{"compound": "NiRuSc2", "space_group": "P4/mmm", "system": "(1 1 0) slab, film thickness 13.5 Å", "method": "BEEF-vdW", "calculated energy gap [eV]": 0.00}
{"compound": "NiLaO6I", "space_group": "P312", "system": "(11-20) slab, film thickness 7.8 Å", "method": "HSE12s", "calculated energy gap [eV]": 2.15}
{"compound": "CdZn3S2Te2", "space_group": "P3m1", "system": "(11-20) surface, 8.3 Å film", "method": "r2SCAN", "calculated energy gap [eV]": 2.15}
{"compound": "SrIrNiSb2", "space_group": "P4/nmm", "system": "(100) surface, 11.4 Å film", "method": "HISS", "calculated energy gap [eV]": 0.00}
{"compound": "Co3RhMn4", "space_group": "I4/mmm", "system": "(1 0 0) slab, film thickness 4.0 Å", "method": "HSE06", "calculated energy gap [eV]": 0.00}
{"compound": "WTaS2Se2", "space_group": "Cm", "method": "HSE06+D3(BJ)", "calculated energy gap [eV]": 0.00}
{"compound": "InBi", "space_group": "Pmmn", "system": "(010) surface, 8.5 Å film", "method": "HSE06", "calculated energy gap [eV]": 0.00}
{"compound": "HgZn3S4", "space_group": "P3m1", "method": "HSE06", "calculated energy gap [eV]": 1.88}